Compound & Space group & Theory & Incompressibility [GPa] \\
\hline
PbFeO(BO3) & Pnma & r²SCAN+D3, Reuss's bound, as under hydrostatic pressure & 58 \\